Within PBEsol, Ga2AlPAs2 (space group I-4m2) is found to have a formation energy per atom of -0.37 eV per atom. Within PBE, D022 VAl3 ([110] axis strained by +4.5%, remaining dimensions unchanged) (remark: doubtful) is found to have an average DOS within approximately ±0.2 eV of the Fermi level of 0.215 states/eV per atom.